Simulation summary

r2SCAN+U gives Co1 O4 Sr2 Zn1 in P2_1/m, monoclinic a volume of 14 Å³/atom.
r2SCAN predicts that Ru3 Tc1 (10-12) in P6_3/mmc, hexagonal has a specific surface energy of 3.2 J/m2.
r2SCAN+rVV10 gives Bi2 Ga1 Ge1 in R3m, rhombohedral a volume of 31 Å³/atom.
r2SCAN+rVV10 predicts that Mg1 Se3 Zr1 in P2_1/m, monoclinic has a formation energy from the elements of -1.5 eV atom⁻¹.